Calculated properties

At the HSE06 hybrid DFT level, the (0 1 0) facet of BaCoF4 [Cc] (F termination above F and Ba, from the bulk band edges) shows an ionization potential of 6.94 eV.
According to HSE06 hybrid DFT, the (1 1 2) facet of Cu2O [I4_1/amd] (Cu termination above O, from the bulk band edges) has an ionization potential of 6.41 eV. When Cu2O (Pn-3m) is measured, the ionisation energy is 5.15 eV (photoemission threshold).
At the r²SCAN+U level, the (3 1 1) facet of GeNi4O8Ti [F-43m] (a half-occupied layer of Ni termination above 4 O and Ti, from the bulk band edges) shows an ionization potential of 5.92 eV.
According to r2SCAN meta-GGA, the (1 0 1) facet of Lu2O5Ti [Pnma] (O termination above Ti, Lu, O, 2 O, O, O, Ti, Lu, LuO and O, from the bulk band edges) has an ionization potential of 6.54 eV.
According to r²SCAN+rVV10, the (01-13) facet of CdI2-type Se2Sn (Se termination above Sn, from the bulk band edges) has an ionization potential of 6.17 eV.
According to HSE06 hybrid DFT, the (0 0 1) facet of BaS4Tb2 [Pnma] (S termination above BaS, from the bulk band edges) (remark: 4f levels left out) has an ionization potential of 6.20 eV.
According to HSE06 hybrid DFT, the (1 0 -2) facet of CuITe2 [P2_1/c] (CuI termination above Te, from the bulk band edges) has an ionization potential of 6.01 eV.
At the HSE06 hybrid DFT level, the (1 0 0) facet of AgCr4InSe8 [F-43m] (a half-occupied layer of Ag termination above 2 Se, from the bulk band edges) shows an ionization potential of 5.68 eV.
At the r²SCAN+rVV10 level, the (1 3 0) facet of AuBaLaTe3 [Cmcm] (Au termination above BaTe, from the bulk band edges) shows an ionization potential of 4.15 eV.
At the HSE06 hybrid DFT level, the (0 1 1) facet of P2Se6Sn2 [P2_1/c] (Se termination above Sn, from the bulk band edges) shows an ionization potential of 5.70 eV.
According to r2SCAN meta-GGA, the (011) surface of RuSbAs [Pmn21] (ending in Sb over Sb and Ru, from the bulk band edges) has an ionization potential of 4.56 eV.
According to HSE06 hybrid DFT, the (110) surface of Ba3TiS5 [I4/mcm] (ending in half a plane of Ba2S2 over Ba, from the bulk band edges) has an ionization potential of 4.91 eV.
According to HSE06 hybrid DFT, the (11-20) surface of SbB2O4F [P32] (ending in F over half a plane of O, B, BO, Sb, OF, SbB (out of SbB2), O, O, O (out of OF) and 2 O, from the bulk band edges) has an ionization potential of 8.15 eV.
At the HSE06 hybrid DFT level, the (010) surface of Ag2PdSnF8 [P-1] (ending in Ag over F, from the bulk band edges) shows an ionization potential of 7.62 eV.
At the HSE06 hybrid DFT level, the (01-12) facet of BBe2F2O3Tl [R32] (F termination above Be, from the bulk band edges) shows an ionization potential of 6.75 eV.
At the r²SCAN+rVV10 level, the (1 0 0) facet of Ca6Se8Zr [Fm-3m] (Ca2ZrSe4 termination above Se, from the bulk band edges) shows an ionization potential of 5.44 eV.
According to r²SCAN+rVV10, the (0 0 1) facet of In2Se5 [Cc] (Se termination above Se and In, from the bulk band edges) has an ionization potential of 5.54 eV.
According to r2SCAN meta-GGA, the (1 1 0) facet of CsHO8P2Zn2 [Cmce] (O (out of PO) termination above O, P (out of PO) and O, from the bulk band edges) has an ionization potential of 7.71 eV.
According to r²SCAN+U, the (1 0 0) facet of Gd5O12V2 [C2] (2 Gd termination above 4 O, from the bulk band edges) has an ionization potential of 3.02 eV.
According to r²SCAN+rVV10, the (1 0 0) facet of Se5Sn [C2/m] (2 Se termination above SnSe, from the bulk band edges) has an ionization potential of 5.90 eV.
According to r²SCAN+rVV10, the (001) surface of KSn2Br5 [I4/mcm] (ending in half a plane of Sn2Br over 2 Br, from the bulk band edges) has an ionization potential of 6.08 eV.
At the HSE06 hybrid DFT level, the (001) surface of KP [P212121] (ending in K over P, from the bulk band edges) (remark: The ionisation energy lies outside the usual range, so it may be wrong) shows an ionization potential of 1.81 eV.
According to HSE06 hybrid DFT, the (11-20) facet of 2H-GaSb (GaSb termination above GaSb, from the bulk band edges) has an ionization potential of 4.60 eV. When GaSb (F-43m) is measured, the ionisation energy is 4.76 eV.
According to r2SCAN meta-GGA, the (1 0 0) facet of In2O5Sr2 [C2/m] (O termination above SrO, from the bulk band edges) has an ionization potential of 4.29 eV.